Calculated properties

[ωB97M-V/C-PCM//B3LYP-D4] aqueous Si-O scission with F⁻ as the etching species (Si(OH)2F-OSi(OH)3 cluster for SiO2), 2 additional explicit water molecules, 1 M etchant, associative mechanism (remark: this method missed its lab check): ΔG‡(25 °C, largest rise from reactants or any earlier minimum) = 61.4 kJ/mol, decadic logarithm of the Eyring–Polanyi rate per bond in s⁻¹ at 25 °C with etchant at 1 mol dm⁻³ = 2.0